First-principles data

## amorphous InGaZnO₄ with a low mass density of 5.24 g cm⁻³, O atom (neighbours Ga at 1.83 Å (which has 4 O), In at 2.08 Å (5 O), Zn at 2.18 Å (4 O), In at 2.36 Å (6 O)), defect-free, melt-quenched sample 3, broadened by 1 eV, energy scale aligned to the experimental peak of ZnO
r2SCAN with a full core hole results
remark: such values missed their lab check; a learned potential made the glass
O K-edge absorption threshold (taken at a cross-section of 0.25 Mb): 531.92 eV
centroid energy of the O K-edge absorption spectrum between 528 and 548 eV: 538.60 eV
O K-edge XANES peak energy (peak 1 of 3): 533.9 eV
O K-edge photoabsorption peak location (no. 2 of 3): 538.4 eV
position of the 3rd of 3 oxygen K-edge X-ray absorption peaks: 544.7 eV